First-principles data

Within PET-OMAD-S (machine-learned potential), Cs<sub>2</sub>HgGeCl<sub>6</sub> (#38) (-0.75% strain applied along the [001] axis) is found to have a volume of 29 Å³/atom. Al3AsSb2 (P3m1) (+1.5% biaxial strain in the (11-20) plane) was studied in GGA-PBE, where its strain normal to the (11-20) plane equals -0.833 %. Within r²SCAN, SiO<sub>2</sub> (#180) is found to have a mean electron mass of 0.52 m_e. As measured, SiO2 (amorphous) has an electron mass of 0.5 m_e (film, tunnelling effective mass, thermally grown thin oxide, Fowler-Nordheim tunnelling). Within WC, L12 Ag<sub>3</sub>In (+1.6% biaxial strain parallel to (111), zero out-of-plane strain) is found to have a mean Fermi velocity of 11.58 10⁵ m/s. LaLuAl2O6 (Pmma) (-3.6% biaxial strain in the (010) plane, other dimensions held) was studied in GGA-PBE, where its mean distance to the nearest neighbour equals 1.934 Å, its shortest distance from Lu to its first shell of neighbours equals 2.180 Å and its longest distance from Lu to its first shell of neighbours equals 2.307 Å. Sr<sub>2</sub>ZrTiO<sub>6</sub> (#25) was studied in MACE-MPA-0 (machine-learned potential), where its volume equals 14 Å³/atom. Within r²SCAN, BiOBr (#62) (+1.5% biaxial strain parallel to (001)) is found to have a mean electron mass of 0.61 m_e. WMoRuO9 (P4mm) (+1% biaxial strain in the (110) plane) was studied in PET-OMat-S (machine-learned potential), where its volume equals 14 Å³/atom. GeBiSbSe<sub>4</sub> (#119) was studied in GGA-PBE, where its density equals 6.227 g/cm³, its mean distance to the nearest neighbour equals 2.864 Å, its lattice constant a equals 5.806 Å, its lattice constant c equals 11.38 Å and its mean distance from the Se site to its first shell of neighbours equals 2.894 Å. Within GGA-PBE, YHfRu<sub>2</sub> (#123) (-2.4% biaxial strain parallel to (001)) is found to have a strain normal to the (001) plane of 1.805 %. Within GGA-PBE, CoTaSi<sub>2</sub> (#47) (remark: without LO-TO splitting) is found to have a top optical phonon of 405 cm-1. Cu<sub>2</sub>S (#224) was studied in DFT-LDA, where its mean electron mass equals 0.19 m_e. Within DFT-LDA, KSc<sub>3</sub>VP<sub>4</sub> (#215) is found to have a volume of 26 Å³/atom. Within HSE06@PBE, GeO<sub>2</sub> (#33) is found to have a calculated band gap of 5.3 eV. As measured, GeO2 (rutile, P42/mnm) has an optical gap of 5.35 eV (direct-allowed transition). TaNbN2 (P-6m2) was studied in GGA-PBEsol, where its elastic Debye temperature equals 642.8 K. ZrSiC<sub>2</sub> (#156) was studied in GGA-PBE (remark: doubtful: it includes the strain energy of another functional's geometry), where its energy of formation equals -0.1 eV/atom. Sr<sub>2</sub>ZnBi<sub>2</sub> (#72) was studied in SevenNet-l3i5 (machine-learned potential), where its volume equals 35 Å³/atom. Ag<sub>5</sub>In (#25) was studied in GGA-PBEsol, where its volume equals 18 Å³/atom. Within GGA-PBEsol, anatase-type SnO<sub>2</sub> is found to have a density of 6.050 g/cm³, a mean distance to the nearest neighbour of 2.065 Å, a lattice constant a of 4.015 Å, a lattice constant c of 10.26 Å and a mean distance from the Sn site to its 6 nearest neighbours of 2.071 Å. Measurements on SnO2 (P42/mnm) find a density of 6.95 g/cm³ (298 K). Within GGA-PBE, Pt<sub>2</sub>Hg<sub>3</sub>Sn (#160) is found to have a density of states within about 0.2 eV of the Fermi level of 0.458 states/eV per atom. HfZrC<sub>2</sub> (#166) (+2% biaxial strain parallel to (0001)) was studied in GGA-PBE, where its volume equals 13 Å³/atom. SbAs<sub>7</sub> (#6) (+0.5% biaxial strain parallel to (100)) was studied in PBE+D3(BJ) (remark: doubtful), where its density of states within about 0.2 eV of the Fermi level equals 0.099 states/eV per atom. Within r²SCAN, Sn<sub>2</sub>CGe (#115) (under 2 GPa pressure) is found to have a density of states within about 0.2 eV of the Fermi level of 0.089 states/eV per atom. TaRuIrCo (#47) (-1.6% strain applied along the [100] axis) was studied in WC, where its density of states within about 0.2 eV of the Fermi level equals 0.922 states/eV per atom and its mean Fermi velocity equals 3.711 10⁵ m/s.